formula, space group, theory, formation energy [eV per atom]
W2Ge3, I4/mmm, DFT (PBEsol), 0.14
AlScIn₂N₄, "I4̄m2, no. 119", DFT (PBEsol), -0.66
Ta₂B, "P3̄m1, no. 164", DFT (PBEsol), -0.38
InGaN₂, "P3m1, no. 156", PET-OMat-S (machine-learned potential), -0.17